Calculated properties

Crystal & Space group & Case & Method & Remark & Top optical phonon [cm⁻¹] \\
\hline
Mn4BC & I422 & - & HSE06 & without LO-TO splitting & 622 \\
CaYIr2Ga & Imm2 & [001]–[100] shear strain: +4.5% & PET-MAD-S 1.6 (machine-learned potential) & without LO-TO splitting & 233 \\
RbIrSe2 & R-3m & - & HSE06 & without LO-TO splitting & 227 \\
Li2CdSiSeTe3 & Cm & - & SevenNet-l3i5 (machine-learned potential) & without LO-TO splitting & 371 \\
ZnTiGa2 & P4/mmm & constrained to the MgTiGa2 lattice & GGA-PBEsol & without LO-TO splitting & 237 \\
Co5Pd & P-3m1 & under an applied pressure of 15 GPa & r²SCAN & without LO-TO splitting & 316 \\
Cu2SnS3 & Imm2 & under an applied pressure of 12 GPa & r²SCAN & without LO-TO splitting & 408 \\
Cs3RbLi2P2 & Pm & uniaxial strain ε = -1.5% along [100] & r²SCAN & without LO-TO splitting & 510 \\
TaIr2B4 & Immm & constrained to the TaCo2B4 lattice & PET-OMat-S (machine-learned potential) & without LO-TO splitting & 906 \\
TaNbAsP & Pc & - & r²SCAN & without LO-TO splitting & 376 \\
BaCd2S3 & Immm & constrained to the BaSr2S3 lattice & LDA & without LO-TO splitting & 239 \\
AlB2-type ZrB2 & P6/mmm & - & HSE06 & without LO-TO splitting & 798 \\
Zn2Cd2SSe2Te & Amm2 & - & GGA-PBEsol & without LO-TO splitting & 254 \\
CrTiSi3C5 & P3m1 & +1% (0001) biaxial strain, out-of-plane dimension fixed & GGA-PBEsol & without LO-TO splitting & 796 \\
Li2TlI3 & P-4m2 & at 1 GPa & GGA-PBEsol & without LO-TO splitting & 383 \\
TaWV2Ge2 & P4mm & - & GGA-PBEsol & without LO-TO splitting & 327 \\
Li6AsBi & P-6m2 & - & PET-OMat-S (machine-learned potential) & without LO-TO splitting & 442 \\
CaIr3B & Pm-3m & - & GGA-PBEsol & without LO-TO splitting & 603 \\
SrHOI & P6_3mc & -3% (0001) biaxial strain, out-of-plane dimension fixed & r²SCAN & without LO-TO splitting & 3716 \\
CoNiSn2 & P-3m1 & - & HSE06 & without LO-TO splitting & 251 \\
Cd2PbO4 & C2/m & - & r²SCAN & without LO-TO splitting & 576 \\
LaScS2 & R-3m & - & r²SCAN & without LO-TO splitting & 293 \\
TiFe2Pb & Fm-3m & - & PET-OMat-S (machine-learned potential) & without LO-TO splitting & 228 \\
CdZn2Te3 & P31m & - & GGA-PBEsol & without LO-TO splitting & 185 \\